Calculated properties

(110) cubic Fr₂ScAgCl₆ surface (space group Fm-3m), 11.0-Å-thick slab; PBEsol; IP 6.53 eV
rhombohedral K₃YCl₆ (space group R-3), neutral neon interstitial, 30-atom supercell, elemental reference states; r²SCAN+rVV10 (remark: doubtful: it includes the strain energy of another functional's geometry); E_form 0.13 eV
tetragonal LiYB₄H₁₆ (space group P-42m), neutral hydrogen vacancy (site 1 of 3), 44-site supercell; HSE06+D3(BJ); calculated widest DOS gap near the Fermi level EF 3.076 eV; calculated E_gap (HOMO-LUMO) 2.521 eV; total spin moment per cell 1 Bohr magnetons; largest on-site spin moment 0.307 Bohr magnetons
(11-20) hexagonal Hf₄AuZnN₂ surface (space group P-6m2), 4.8-Å-thick slab; HSE06; work function φ 3.61 eV
monoclinic Ba₂Sc₂Au₂TeSe₅ (space group Pm); HSE06 (remark: doubtful: the cell and its end members may not have kept one structure); enthalpy of mixing ΔH_mix from the P21/m end members BaScAuTe₃ and BaScAuSe₃ 34.44 meV per atom
ScNiSn (space group P-62m), (10-10) surface, 6.2 Å film; HSE06 (remark: doubtful: it includes the strain energy of another functional's geometry); surface energy σ 1.58 J/m2
monoclinic ordered Ge₃.₅Si₁.₅C₂ (space group Cm), neutral germanium vacancy (site 5 of 7), 42-atom supercell, elemental reference states; LDA (remark: doubtful: it includes the strain energy of another functional's geometry); E_form -0.25 eV
(11-20) rhombohedral CdZn₃Se₂Te₂ surface (space group R3m), 10.5-Å-thick slab; HISS; calculated Eg (direct) 2.662 eV